Simulation summary

Q: What does PBE give for a (0 0 1)-oriented NbWMo surface (Cmcm) (d_slab = 9.1 Å)?
A: The density of states within about 0.2 eV of the Fermi energy is 0.808 states/eV per atom.

Q: What does PBE give for ReSTe (P6_3mc)?
A: The density of states within about 0.2 eV of the Fermi energy is 0.774 states/eV per atom.

Task: estimate the PBEsol result for ferrite (Fe).
Answer: density of states within about 0.2 eV of the Fermi energy 0.959 states/eV per atom, Fermi-surface average of vF 4.001 10⁵ m/s, DOS spin polarization near EF 47.65 % and maximum spin magnetic moment on a single atom 2.179 Bohr magnetons
In the lab, Fe (Im-3m) shows an ordered moment of 2.175 μB (α, for Fe, 300 K, spin moment).

Task: estimate the PBEsol result for B19 WIr (Pmma).
Answer: density of states within about 0.2 eV of the Fermi energy 0.612 states/eV per atom and Fermi-surface average of vF 5.522 10⁵ m/s